Simulation summary

r²SCAN+D3(BJ) gives Li3SbS4 [I-42m] a volume per atom of 21.3 Å3/atom. r2SCAN gives Hg2Zn4S3Se3 [P3m1] a volume per atom of 23.2 Å3/atom. r2SCAN predicts that the calcium mercury oxide CaHgO2 [R-3m] has a ΔH_f of -1.92 eV per atom. SevenNet-l3i5 (machine-learned potential) predicts that GaAl3SbAs3 [R3m] has a VRH shear modulus G of 28.41 GPa, a VRH Young's modulus of 73.47 GPa, a single-crystal elastic constant C11 of 103.1 GPa, a single-crystal elastic constant C12 of 42.02 GPa, a single-crystal elastic constant C13 of 35.05 GPa and a single-crystal elastic constant C33 of 102.7 GPa. PBEsol predicts that LuScZnIn [I4/mmm] (-1.5% biaxial strain in the (110) plane) has a lowest optical phonon frequency at Γ (imaginary shown as negative) of 68.40 cm⁻¹. r2SCAN gives B2NP [R3m] (+1.5% biaxial strain in the (0001) plane) a volume per atom of 9.0 Å3/atom. DD-r²SCANH gives Na2YSbS4 [P2/m] a computed smallest direct gap of 2.666 eV. HSE06 gives intermetallic Nb7Cu [P4/mmm] (on the lattice of Nb7Au) (remark: without LO-TO splitting) a highest phonon wavenumber at q = 0 (without LO–TO splitting) of 231 cm⁻¹.